r2SCAN run on Sc2SiBSe(10-11) [P-6m2, hexagonal] finished: surface energy γ = 1.24 J m-2
r2SCAN+rVV10 run on Te4I(11-26) [R-3m, rhombohedral] (remark: perhaps lowered by a distortion) finished: surface energy γ = 0.25 J m-2
r2SCAN run on TmGeO(10-10) [P-3m1, trigonal] finished: surface energy γ = 1.15 J m-2
r2SCAN run on Ga5Al5BiSb7As2(102) [P1, triclinic] finished: surface energy γ = 0.61 J m-2
r2SCAN run on HBO2(10-1) [P21, monoclinic] finished: surface energy γ = 0.26 J m-2
r2SCAN+rVV10 run on CuPS [P31], (01-11) surface (remark: may be polar) finished: surface energy γ = 0.80 J m-2
r2SCAN+rVV10 run on Sn(C2H6)(HF)2F2·2H2O [P1], (-111) surface (remark: perhaps lowered by a distortion) finished: surface energy γ = 0.31 J m-2
r2SCAN+rVV10 run on CsZnInAs2(101) [C2/m, monoclinic] finished: surface energy γ = 0.46 J m-2
r2SCAN run on BaNi2P4(211) [Immm, orthorhombic], spin-restricted finished: surface energy γ = 0.68 J m-2
r2SCAN run on DyNiB4(121) [Pbam, orthorhombic], spin-restricted finished: surface energy γ = 2.06 J m-2
r2SCAN+rVV10 run on Cs2CdGeTe4 [I-42m], (211) surface finished: surface energy γ = 0.32 J m-2
r2SCAN+D4 run on PtAu4H [R-3m], (0001) surface finished: surface energy γ = 0.29 J m-2